Calculated properties

Cr₄Al(110) slab (space group I4/m, tetragonal), 18.1 Å thick / hybrid DFT (HSE06) (remark: doubtful: it includes the strain energy of another functional's geometry) / surface energy σ 3.68 J/m^2
MgCdHg₃S₅(11-20) slab (space group R3m, rhombohedral), 8.3 Å thick / PBEsol+D3 (remark: doubtful: it includes the strain energy of another functional's geometry) / surface energy σ 0.59 J/m^2
NaBaHgBi(110) slab (space group F-43m, cubic), 14.1 Å thick / PBEsol+D3(BJ) (remark: doubtful: it includes the strain energy of another functional's geometry) / surface energy σ 0.67 J/m^2
Ti₂PdN(11-20) slab (space group R-3m, rhombohedral), 4.4 Å thick / MACE-MPA-0 (machine-learned potential) / surface energy σ 1.93 J/m^2
Sc₄RhPd₃(110) slab (space group P4/mmm, tetragonal), 4.5 Å thick / DFT (LDA) (remark: doubtful: it includes the strain energy of another functional's geometry) / surface energy σ 1.57 J/m^2
KScSe₂(10-10) slab (space group P-3m1, trigonal), 13.6 Å thick / DFT (r2SCAN) / surface energy σ 0.45 J/m^2
SrLaAu3 (space group Cmcm), (110) surface, 7.9 Å film / vdW-DF3-opt1 (remark: doubtful: it includes the strain energy of another functional's geometry) / surface energy σ 0.97 J/m^2
BaPdO₃(11-20) slab (space group P6₃mc, hexagonal), 8.5 Å thick / r2SCAN+rVV10 / surface energy σ 1.01 J/m^2
RuFeIr₄(110) slab (space group Pmmm, orthorhombic), 6.5 Å thick / HSE03 (remark: doubtful: it includes the strain energy of another functional's geometry) / surface energy σ 2.38 J/m^2
Ti₂NbZn₃(110) slab (space group P4/mmm, tetragonal), 7.9 Å thick / r2SCAN+D3(BJ) / surface energy σ 2.35 J/m^2
TaCo (space group Cmcm), (110) surface, 12.7 Å film / PET-OMAD-S (machine-learned potential) / surface energy σ 2.64 J/m^2
La₃MnGa₃Ge₂(10-10) slab (space group P-62m, hexagonal), 12.4 Å thick / MACE-MPA-0 (machine-learned potential) (remark: not the ground state) / surface energy σ 0.81 J/m^2
LaNiAgSi₂(100) slab (space group P4/nmm, tetragonal), 4.2 Å thick / WC (remark: doubtful: it includes the strain energy of another functional's geometry) / surface energy σ 1.56 J/m^2
HfTi₃C₂N₂(110) slab (space group P4mm, tetragonal), 10.9 Å thick / r2SCAN+SOC (remark: doubtful: it includes the strain energy of another functional's geometry) / surface energy σ 1.42 J/m^2
Ag₂Cu(101) slab (space group P4/nmm, tetragonal), 8.2 Å thick / hybrid DFT (HSE06) (remark: doubtful: it includes the strain energy of another functional's geometry) / surface energy σ 0.99 J/m^2
Sc₂CuGa₃(11-20) slab (space group P3m1, trigonal), 6.3 Å thick / PET-OMAD-S (machine-learned potential) / surface energy σ 1.46 J/m^2
KLiS(100) slab (space group P4/nmm, tetragonal), 8.5 Å thick / TM (remark: doubtful: it includes the strain energy of another functional's geometry) / surface energy σ 0.52 J/m^2
Ga₃Al₂P₄Sb(11-20) slab (space group R3m, rhombohedral), 7.9 Å thick / HISS (remark: doubtful: it includes the strain energy of another functional's geometry) / surface energy σ 0.80 J/m^2
Zr₂N₂O(001) slab (space group C2/m, monoclinic), 13.4 Å thick / SevenNet-0 (machine-learned potential) / surface energy σ 1.57 J/m^2
TiNi₆Ge₆(10-11) slab (space group P6/mmm, hexagonal), 7.5 Å thick / DFT (PBEsol) / surface energy σ 1.50 J/m^2
Sr₂Au₂Bi(110) slab (space group Cmmm, orthorhombic), 4.5 Å thick / DFT (r2SCAN) / surface energy σ 0.78 J/m^2
delafossite YCuO₂(10-10) slab (space group R-3m, rhombohedral), 7.1 Å thick / DFT (LDA) (remark: doubtful: it includes the strain energy of another functional's geometry) / surface energy σ 2.15 J/m^2
UBN(100) slab (space group Cmcm, orthorhombic), 3.5 Å thick / DFT (PBEsol) / surface energy σ 2.77 J/m^2
Ti6ZnTe2 (space group P-62m), (10-10) surface, 6.1 Å film / hybrid DFT (HSE06) (remark: doubtful: it includes the strain energy of another functional's geometry) / surface energy σ 1.42 J/m^2